| Compound | Symmetry | Case | Theory | Remark | Result |
|---|---|---|---|---|---|
| MoSi₂ | I4/mmm, tetragonal | Be_Si, chemical-potential range limited by precipitation of the pure elements or by vacancies forming spontaneously, without other compounds as competing phases | optB86b-vdW on r²SCAN geometries | not checked against measurements; may not be converged with the cell's size | solution energy (Mo-rich, Be from bulk Be) -0.23 eV; solution energy (Si-rich, Be from bulk Be) 0.46 eV |
| wurtzite ZnO | P63mc | Cu on Zn's site next to Na on Zn's site, charge 0, spin 1, about Cs symmetry, nucleus: O with 1 Cu at 1.84 Å, 2 Zn at 1.97 Å and 1 Na at 2.25 Å, 1.84 Å from the atom with the most spin | DD-PBE0 on HSE06 geometries | - | isotropic ¹⁷O hyperfine coupling a -20.0 MHz; axial ¹⁷O hyperfine coupling b (A∥ = a + 2b) -20.6 MHz; net spin on the atom (in its Voronoi cell) 0.299 electrons |